compound  symmetry  system  theory  remark  result
baddeleyite-type hafnium oxide  -  Hf-site Na, spin magnetic moments of 1 and 0 μB in charge states 0 and -1, respectively, metastable in charge state 0  HISS + one-dimensional multiphonon theory with HSE06 coupling  the host also self-traps holes; from an extrapolated curve; near or past the s-wave limit, so it only shows fast capture; such values missed their lab check badly, and real capture can be far faster  direct nonradiative multiphonon hole capture cross section at T = 300 K, initial charge state -1 5.8e-13 cm²
α-quartz SiO2  P3221  Zn on Si's site, net spin 1 μB at charge +1 and 0 μB at charge 0, in a metastable form at charge +1  r2SCAN + one-dimensional multiphonon theory with HSE06 coupling  it has rearranged away from the named sites; the same atoms are lower as another defect; the spin is unsure; one vibration describes it poorly; from an extrapolated curve; other routes probably dominate; such values missed their lab check badly, and real capture can be far faster  direct nonradiative multiphonon hole capture cross section at T = 300 K, initial charge state 0 2.3e-17 cm²
wurtzite GaN  P63mc  Nb on Ga's site, net spin 0 μB at charge +2 and 1 μB at charge +1  r2SCAN + one-dimensional multiphonon theory with HSE06 coupling  other routes probably dominate; such values missed their lab check badly, and real capture can be far faster  electron capture cross section by direct multiphonon emission at 300 K for the defect in charge state +2 4.1e-17 cm²; direct nonradiative multiphonon hole capture cross section at T = 300 K, initial charge state +1 1.4e-24 cm²
4H-SiC  P63mc  Pt on Si's site, on the hexagonal site of Si, net spin 1 μB at charge +1 and 2 μB at charge 0  r2SCAN + one-dimensional multiphonon theory with HSE06 coupling  the spin is unsure; from an extrapolated curve; other routes probably dominate; such values missed their lab check badly, and real capture can be far faster  electron capture cross section by direct multiphonon emission at 300 K for the defect in charge state +1 1.5e-23 cm²; direct nonradiative multiphonon hole capture cross section at T = 300 K, initial charge state 0 1.8e-17 cm²
beta-silicon nitride  P63/m  interstitial Ag, N↑ − N↓ equivalent to 1 μB at q = -2 and 0 μB at q = -3  r2SCAN + one-dimensional multiphonon theory with HSE06 coupling  one charge is never the lowest (negative U); the repulsion is overstated; such values missed their lab check badly, and real capture can be far faster  electron capture cross section by direct multiphonon emission at 300 K for the defect in charge state -2 5.8e-22 cm²
monoclinic ZrO2  P21/c  Te on O's site, on the O site with 4 Zr neighbours at a mean 2.21 Å, net spin 1 μB at charge +3 and 0 μB at charge +2, in a metastable form at charge +2  r2SCAN + one-dimensional multiphonon theory with HSE06 coupling  it has rearranged away from the named sites; one charge is never the lowest (negative U); from an extrapolated curve; other routes probably dominate; such values missed their lab check badly, and real capture can be far faster  electron capture cross section by direct multiphonon emission at 300 K for the defect in charge state +3 1.9e-17 cm²
α-alumina  -  O-site Br, spin magnetic moments of 1 and 0 μB in charge states +2 and +1, respectively, metastable in charge state +1  HSE06 + one-dimensional multiphonon theory  one charge is never the lowest (negative U); other routes probably dominate; such values missed their lab check badly, and real capture can be far faster  direct nonradiative multiphonon hole capture cross section at T = 300 K, initial charge state +1 3.8e-21 cm²; direct nonradiative multiphonon hole capture cross section at T = 150 K, initial charge state +1 5.4e-22 cm²; direct nonradiative multiphonon hole capture cross section at T = 450 K, initial charge state +1 8.5e-21 cm²; hole capture coefficient Cp at 300 K by direct multiphonon capture, initial charge state +1 3e-14 cm³/s; Ea(σp) near 300 K, q = +1 before capture 0.06 eV
diamond cubic Si  Fd-3m  S on Si's site next to interstitial N, net spin 0 μB at charge +1 and 1 μB at charge 0  DD-r2SCAN + one-dimensional multiphonon theory with HSE06 coupling  depends on the cell's size; from an extrapolated curve; near or past the s-wave limit, so it only shows fast capture; such values missed their lab check badly, and real capture can be far faster  electron capture cross section by direct multiphonon emission at 300 K for the defect in charge state +1 1.3e-13 cm²